r2SCAN+rVV10 predicts that a shorted capacitor of wurtzite Al0.67Sc0.33N (0001) on Pt(111) and under Ti-ended TiN(111) (8 cation planes thick, ordered alloy with zigzag chains of the rarer cation, fcc Pt and rock-salt TiN strained to fit the film, abrupt single-domain model, polarized away from the top interface) (remark: not checked against measurements) has a mean out-of-plane polar cation-anion offset in the bulk of 0.50 Å.
r2SCAN+rVV10 gives the Pt(001)/P4mm-PbTiO3(001)/Pt(001) junction in short circuit (17 cation planes thick, ending in PbO, fcc Pt strained to fit the film, single domain, with Ba in place of all the outermost cations at its top interface, polarized away from the top interface) (remark: not checked against measurements) a mean out-of-plane polar cation-anion offset in the bulk of 0.41 Å.
r2SCAN+rVV10 gives a shorted parallel-plate capacitor made of (0001)-oriented WZ AlN and (111)-oriented, silicon-terminated CoSi2 electrodes (8-cation-layer film, CaF2-type CoSi2 strained to the film lattice, abrupt monodomain model) (remark: not checked against measurements) a mean out-of-plane polar cation-anion offset in the bulk of 0.59 Å.
r2SCAN+rVV10 predicts that a w-Al0.67Sc0.33N(0001) capacitor (Mo(110) electrodes, shorted, V = 0) (8 cation planes thick, ordered alloy with zigzag chains of the rarer cation, bcc Mo strained to fit the film, abrupt single-domain model, with 2/3 N added for each outermost cation at its top interface, polarized away from the top interface) (remark: not checked against measurements) has a mean out-of-plane polar cation-anion offset in the bulk of 0.50 Å.
r2SCAN+rVV10 predicts that the short-circuited W(110)/Pca2_1-HfO2(001)/W(110) heterostructure (single-domain ferroelectric 6 cation planes thick, misfit taken up by straining bcc W, abrupt interfaces, taking P = 0 for cubic fluorite) (remark: not checked against measurements) has a mean out-of-plane polar cation-anion offset in the bulk of 0.29 Å.
r2SCAN+rVV10 gives a shorted parallel-plate capacitor made of (0001)-oriented WZ Al0.67Sc0.33N and (111)-oriented, titanium-terminated TiN electrodes (8 cation planes thick, ordered alloy with zigzag chains of the rarer cation, at -2% biaxial strain, rock-salt TiN strained to fit the film, abrupt single-domain model) (remark: not checked against measurements) a mean out-of-plane polar cation-anion offset in the bulk of 0.57 Å.
r2SCAN+rVV10 gives wurtzite GaN(0001) sandwiched between short-circuited Ti-terminated TiB2(0001) electrodes (8-cation-layer film, TiB2 electrodes (AlB2 structure) strained to the film's lattice, monodomain, sharp interfaces) (remark: not checked against measurements) a mean out-of-plane polar cation-anion offset in the bulk of 0.64 Å.
r2SCAN+rVV10 predicts that a shorted capacitor of wurtzite GaN (0001) between N-ended MoN(0001) electrodes (8 cation planes thick, NiAs-type MoN strained to fit the film, abrupt single-domain model) (remark: not checked against measurements) has a mean out-of-plane polar cation-anion offset in the bulk of 0.64 Å.
r2SCAN+rVV10 predicts that a shorted capacitor of wurtzite AlN (0001) between V-ended VN(111) electrodes (8 cation planes thick, rock-salt VN strained to fit the film, abrupt single-domain model) (remark: not checked against measurements) has a mean out-of-plane polar cation-anion offset in the bulk of 0.59 Å.
r2SCAN+rVV10 gives a shorted capacitor of polar (Pca21) Hf0.5Zr0.5O2 (001) between Rh(001) electrodes (8 cation planes thick, ordered alloy, fcc Rh strained to fit the film, abrupt single-domain model, polarization counted from cubic fluorite) (remark: not checked against measurements) a mean out-of-plane polar cation-anion offset in the bulk of 0.29 Å.
r2SCAN+rVV10 gives a short-circuited capacitor of tetragonal P4mm BaTiO3(001) with Ru-terminated RuAl(001) electrodes (16 cation planes thick, ending in TiO2 below and BaO above, CsCl-type RuAl strained to fit the film, abrupt single-domain model, polarized away from the top interface) (remark: not checked against measurements) a mean out-of-plane polar cation-anion offset in the bulk of 0.14 Å.
r2SCAN+rVV10 gives a short-circuited SrVO3(001)/HfO2(001)/SrVO3(001) capacitor with a polar Pca2_1 film and SrO-terminated electrodes (8 cation planes thick, cubic perovskite SrVO3 strained to fit the film, abrupt single-domain model, polarization counted from cubic fluorite) (remark: not checked against measurements) a mean out-of-plane polar cation-anion offset in the bulk of 0.29 Å.